amorphous In-Ga-Zn-O (In:Ga:Zn = 2:3:1), O atom (bonded to 2 In, 1 Ga and 1 Zn; 2.84 Å from the defect) at an O vacancy holding one H (charge +1; as H on metal; the missing O was bonded to 2 In, 1 Ga and 1 Zn; nearest metals Ga at 2.1 Å, In at 2.2 Å, Zn at 2.3 Å, In at 2.9 Å and Ga at 3.5 Å)
functional: r2SCAN
remark: such values missed their lab check; a learned potential made the glass
¹⁷O QCC (C_Q): 3.01 MHz
EFG asymmetry parameter η: 0.66

amorphous In-Ga-Zn-O (In:Ga:Zn = 5:1:6), O atom (bonded to 2 In and 2 Zn; to 2 In and 1 Zn without the defect; 2.60 Å from the defect) at interstitial H (charge +1; as a hydroxyl; nearest metals Zn at 2.2 Å, In at 2.5 Å, Zn at 2.5 Å, In at 2.5 Å and In at 2.6 Å)
functional: LAK on r2SCAN geometries
remark: such values missed their lab check; a learned potential made the glass
¹⁷O QCC (C_Q): -2.18 MHz

amorphous In-Ga-Zn oxide (In:Ga:Zn = 1:3:2), O atom (bonded to 2 Ga and 2 Zn; 2.59 Å from the defect) at interstitial H (charge +1; as a hydroxyl; nearest metals Ga at 2.3 Å, Zn at 2.4 Å, Zn at 2.5 Å, Zn at 2.7 Å and Ga at 2.9 Å)
functional: HSE06 on r2SCAN geometries
remark: such values missed their lab check; a learned potential made the glass; includes a lasting rearrangement of the glass
¹⁷O QCC (C_Q): 1.81 MHz

amorphous In-Zn-O with In:Zn = 1:3, O atom (bonded to 1 In and 3 Zn; to 1 In and 2 Zn without the defect; 2.41 Å from the defect) at interstitial H (charge -1; as H on metal; nearest metals Zn at 1.7 Å, In at 1.9 Å, Zn at 2.2 Å, In at 2.5 Å and Zn at 2.9 Å)
functional: r2SCAN
remark: such values missed their lab check; a learned potential made the glass; usually not the lowest form at this charge
¹⁷O QCC (C_Q): 1.89 MHz
EFG asymmetry parameter η: 0.55